First-principles data

- B1 Ga1 Li2 S4 (space group I-4): DFT (r2SCAN) (remark: without LO-TO splitting) highest Γ-point phonon frequency 625 cm-1
- LaAgO3 (space group Ama2), on the lattice of LaCuO3: revPBE0 (remark: without LO-TO splitting) highest Γ-point phonon frequency 686 cm-1
- VPO5 (space group P4/nmm): PBEsol+U+D3(BJ)-ATM (remark: without LO-TO splitting) highest Γ-point phonon frequency 1118 cm-1
- ScInAl2N4 (space group P2/m): DFT-PBEsol (remark: without LO-TO splitting) highest Γ-point phonon frequency 657 cm-1